DFT results

Crystal & Symmetry & Method & V/N [Å³ per atom] \\
\hline
Ba2Sc2CuAgSe6 & Pm & DFT-PBEsol & 24.6 \\